Sr2TeF2 (I4/mmm) (for T = 300 K) was studied in r²SCAN, where its median heat-carrier MFP equals 14 nm, its median group velocity of heat-carrying phonons equals 2.2 km s⁻¹ and its median heat-carrier lifetime equals 6.5 ps.